Computed values

| compound | symmetry | case | functional | remark | result |
|---|---|---|---|---|---|
| Rb2Li2ThO4 | C2/m | - | r2SCAN | - | electron band mass 0.53 m₀ |
| AuCaSrP | F-43m | - | N12 | - | hole effective mass mh* harmonically averaged over directions 0.134 m₀; shear modulus (VRH average) 30.73 GPa; Young's modulus E in the Hill approximation 77.01 GPa; c11 117.3 GPa; c12 19.31 GPa |
| In3Al3Sb2As4 | P3m1 | at 1 GPa | PET-OMAD-S+D3(BJ) (machine-learned potential) | - | lowest zone-center optical phonon frequency (negative if imaginary) 27.23 cm^-1 |
| AlSc2Ga2N5 | R3m | - | PBEsol | - | atomic volume 9.9 A^3/atom |
| NiScF6 | R-3 | 3 GPa | r2SCAN+rVV10 | - | atomic volume 11.4 A^3/atom |
| MoWC | P-3m1 | - | r2SCAN | - | N(E) within ~0.2 eV of EF 0.462 states/eV per atom; unscreened plasma energy averaged over polarisation directions 5.783 eV; free-carrier plasma energy in the ab plane 5.819 eV; ħω_p,c 5.710 eV; directionally averaged resistivity–mean free path product 9.067 10⁻¹⁶ Ω m²; resistivity–mean free path product in the basal plane 8.859 10⁻¹⁶ Ω m² |
| InGa3As2Sb2 | R3m | -3% biaxial strain in the (11-20) plane | r2SCAN0+SOC | - | atomic volume 25.7 A^3/atom |
| Zn2K2PAs | P-6m2 | - | HSE06 | - | computed minimum vertical band gap 1.348 eV |
| Heusler AlCo2Ta | - | -2.25% isotropic strain within the (001) plane | r2SCAN+rVV10 | - | atomic volume 12.6 A^3/atom |
| PbCdGe2P4 | I-4 | - | HSEsol | - | N(E) within ~0.4 eV of EF 0.088 states/eV per atom |
| Cu3Mg2P | R-3m | - | r2SCAN | - | atomic volume 13.9 A^3/atom |
| ZrSrP2O8 | C2/m | - | r2SCAN | without LO-TO splitting | highest optical phonon frequency at Γ 1205 cm^-1 |